Calculated properties

amorphous SiO2 with 4.1 OH per nm², band of the antisymmetric C-H stretch of CH2 bonded to C and N (mixed with the antisymmetric C-H stretch of CH3 bonded to N; one mode per cell) at the reacting site after the step (O)2Hf(NEtMe)2* + H2O → (O)2Hf(NEtMe)(OH)* + HNEtMe (earlier: Hf(NEtMe)4 binds at O-H and loses NEtMe as HNEtMe, then the grafted group loses NEtMe as HNEtMe to another O-H), 1.5 nm² cell | r2SCAN+rVV10 (remark: not checked against measurements; one small patch, and a learned potential made the glass; the product may have lower forms) | IR band intensity per simulation cell (electric field along the surface normal): 7.1 km/mol